We ran r²SCAN on YbRhSn in P-62m and found that its permittivity at 633 nm (ε1) is -3.1 and its permittivity at 633 nm (ε2) is 15.
When Ra3OsO6 in I4/m, #87 is calculated with r²SCAN, the nearest neighbours (Os–O) is 1.91 Å and the nearest neighbours (Ra–O) is 2.62 Å.
We ran r²SCAN on HfNb3Al2C2 in P3m1, #156 and found that its states at the Fermi level is 0.37 per eV per atom.
We ran r²SCAN on Sr3Sn2 in P43212, #96 and found that its energy above hull is 28 meV/atom, its cohesive energy is 3.12 eV/atom, its density is 4.70 g/cm³ and its formation energy with spin-orbit coupling is -0.744 eV/atom.
When ordered La4Ge2.5Si0.5 in I-4, #82 is calculated with r²SCAN, the states at the Fermi level per eV per atom of its element (La 5d) is 0.026, the states at the Fermi level per eV per atom of its element (La 4f) is 0.003, the states at the Fermi level per eV per atom of its element (Ge 4s) is 0.001, the states at the Fermi level per eV per atom of its element (Ge 4p) is 0.007 and the states at the Fermi level per eV per atom of its element (Si 3p) is 0.007.
When Tm6Ni2Sn in Immm, #71 is calculated with r²SCAN, the mean Bader basin volume (Tm) is 21.1 Å³, the mean Bader basin volume (Ni) is 24.5 Å³ and the mean Bader basin volume (Sn) is 40.4 Å³.
When AgHgSBr in Pmma, #51 is calculated with r²SCAN, the r2SCAN gap without the coupling is 1.64 eV.
When Pd3InAl in P21/m, #11 is calculated with r²SCAN, the states at the Fermi level is 0.30 per eV per atom.
We ran r²SCAN on Hf4MnGa3 in Pmm2 and found that its electrons per atom (filled shells, Hf 5d) is 3.0, its band centre from the Fermi level (filled shells, Hf 5d) is -1.81 eV, its electrons per atom (filled shells, Mn 3d) is 5.6, its band centre from the Fermi level (filled shells, Mn 3d) is -2.61 eV, its electrons per atom (filled shells, Ga 4s) is 1.0 and its band centre from the Fermi level (filled shells, Ga 4s) is -6.97 eV.
When SrTeO3·H2O in P21/c, #14 is calculated with r2SCAN+rVV10, the bulk over shear modulus is 2.59, the longitudinal sound speed is 3.87 km/s, the transverse sound speed is 1.95 km/s, the mean sound speed is 2.19 km/s, the Debye temperature is 274 K and the minimum lattice thermal conductivity is 0.76 W/(m K).
When Ba3Cr2NpO9 in P-3m1, #164 is calculated with HSE06, the sizes of the largest moments within atomic spheres (Cr) is 2.43 μB and the sizes of the largest moments within atomic spheres (Np) is 1.00 μB.
We ran r²SCAN on HfZrCu in Cmcm, #63 and found that its mean Bader basin volume (Hf) is 20.3 Å³, its mean Bader basin volume (Zr) is 17.2 Å³ and its mean Bader basin volume (Cu) is 19.3 Å³.
We ran r2SCAN+rVV10 on Ra2PbSe3 in Immm and found that its nearest neighbours (Pb–Se) is 3.17 Å and its nearest neighbours (Ra–Se) is 3.30 Å.
We ran r²SCAN on Y2MgCu16 in R3m and found that its plasma frequency is 4.59 eV, its rms Fermi velocity is 4.78 ×10⁵ m/s, its resistivity times mean free path is 12.0 ×10⁻¹⁶ Ω m², its lowest plasma frequency is 4.53 eV, its highest plasma frequency is 4.70 eV and its resistivity times mean free path along best axis is 11.9 ×10⁻¹⁶ Ω m².
We ran r²SCAN on Y4NiPd3 in Pmm2, #25 and found that its unscreened plasma energy of free electrons is 4.38 eV, its least unscreened plasma energy over polarisations is 3.21 eV, its lowest plasmon is 11.62 eV, its plasmonic quality −ε1/ε2 at 633 nm is 0.11, its sunlight absorbed by an opaque piece is 43 % and its daylight through a 10 nm film is 30 %.
We ran r2SCAN+rVV10 on Tl2GeIBrCl2 in I4mm, #107 and found that its field gradient Vzz (Ge) is -1.72 ×10²¹ V/m², its field gradient's asymmetry (Ge) is 0.00, its quadrupole coupling size (Ge) is 8.16 MHz, its highest NQR line (Ge) is 1.36 MHz, its field gradient Vzz (I) is 14.3 ×10²¹ V/m² and its field gradient's asymmetry (I) is 0.00.
When Zr2TiAs2 in P4/mbm, #127 is calculated with r²SCAN, the elastic constant (C11) is 211 GPa, the elastic constant (C12) is 80.9 GPa, the elastic constant (C13) is 102 GPa, the elastic constant (C33) is 221 GPa, the elastic constant (C44) is 86.3 GPa and the elastic constant (C66) is 84.2 GPa.
We ran r²SCAN on half-Heusler VRuSb and found that its volume is 18.1 Å³ per atom.
When In3Ga2Bi2 in C2/m is calculated with r2SCAN+rVV10, the theoretical band gap with spin-orbit coupling is 0.00 eV.
When Li2AgSn in Fm-3m, #225 is calculated with r²SCAN, the absorption of a small sphere in water (400 to 700 nm) is 13 μm²/μm³ and the absorption of a small sphere in water (700 to 1350 nm) is 6.6 μm²/μm³.
When CaAuSn2 in Cmcm, #63 is calculated with r²SCAN, the wavelength (dip in reflectance) is 690 nm and the reflectance (dip in reflectance) is 53 %.
We ran r²SCAN on BaHg2 in P6/mmm, #191 (remark: metallic, and in good metals electrons carry most of the heat) and found that its bulk over shear modulus is 4.39, its longitudinal sound speed is 1.94 km/s, its transverse sound speed is 0.81 km/s, its mean sound speed is 0.92 km/s, its Debye temperature is 86 K and its minimum lattice thermal conductivity is 0.20 W/(m K).
We ran r²SCAN on RhNb4S8 in P63/mmc, #194 and found that its absorption of a small sphere in water (400 to 700 nm) is 9.3 μm²/μm³ and its absorption of a small sphere in water (700 to 1350 nm) is 6.5 μm²/μm³.
When Sr2ScSbO6 in C2/m, #12 is calculated with r²SCAN, the electron mass (at 2° from the normal to the bc plane) is 0.59 m_e, the electron mass (along b) is 0.63 m_e and the electron mass (at 2° from c) is 0.64 m_e.
We ran r²SCAN on HoRu3B2 in P6/mmm and found that its permittivity at 633 nm (ε1) is -4.8 and its permittivity at 633 nm (ε2) is 16.
When La2IrGa in P21/m, #11 is calculated with r²SCAN, the mean Bader basin volume (La) is 24.6 Å³, the mean Bader basin volume (Ir) is 29.9 Å³ and the mean Bader basin volume (Ga) is 26.3 Å³.
We ran r²SCAN on Sc3AuC in Imma, #74 and found that its field gradient Vzz (C) is -0.20 ×10²¹ V/m² and its field gradient's asymmetry (C) is 0.37.
When Y2RuIrIn in Imm2 is calculated with r²SCAN (remark: metallic, and in good metals electrons carry most of the heat), the electronic thermal conductivity by Wiedemann Franz at 300 K is 17 W/(m K), the bulk over shear modulus is 3.11, the longitudinal sound speed is 4.26 km/s, the transverse sound speed is 2.02 km/s, the mean sound speed is 2.27 km/s, the Debye temperature is 243 K and the minimum lattice thermal conductivity is 0.60 W/(m K).
We ran r2SCAN+rVV10 on FeAgSb6 in C2/m, #12 and found that its theoretical band gap with spin-orbit coupling is 0.00 eV.
When Ca3In2Al in Cmmm is calculated with r²SCAN, the nearest neighbours (Ca–Al) is 3.25 Å and the nearest neighbours (Ca–In) is 3.28 Å.
When C20H12ClO2PS in P-1, #2 is calculated with r2SCAN+rVV10, the energy above hull is 210 meV/atom, the cohesive energy is 5.39 eV/atom and the density is 1.59 g/cm³.
We ran r²SCAN on Sr2Sb2O7 weberite and found that its mean Bader charge (Sr) is 1.64 e, its mean Bader charge (Sb) is 3.09 e and its mean Bader charge (O) is -1.35 e.